[r²SCAN] GaLaOSe2 (space group Pca21): distance to the next valence band = 0.01 eV
[r²SCAN] RaZrV2O8 (space group P-3m1): distance to the next valence band = 0.11 eV
[r²SCAN+rVV10] GaYPbCl6 (space group P42nm): distance to the next valence band = 0.09 eV
[r²SCAN+rVV10] Rh2K3Cl9 (space group P63/mmc): distance to the next valence band = 0.00 eV
[r²SCAN] CsNaPdH2 (space group I4mm): distance to the next valence band = 0.97 eV
[r²SCAN] HfU3Rb2O12 (space group R-3m): distance to the next valence band = 0.10 eV
[r²SCAN+rVV10] ScKCs2Br6 (space group Fm-3m): distance to the next valence band = 0.00 eV
[r²SCAN+rVV10] ordered LaOI0.25Cl0.75 (space group P4mm): distance to the next valence band = 0.00 eV
[r²SCAN+rVV10] Ba2GeBi2 (space group P21/c): distance to the next valence band = 0.25 eV
[r²SCAN] PdCaO3 (space group R-3): distance to the next valence band = 0.09 eV
[r²SCAN+rVV10] Cs5HBr4 (space group I4/mmm): distance to the next valence band = 1.93 eV
[r²SCAN+rVV10] C6H8CdI2N4 (space group C2/c): distance to the next valence band = 0.00 eV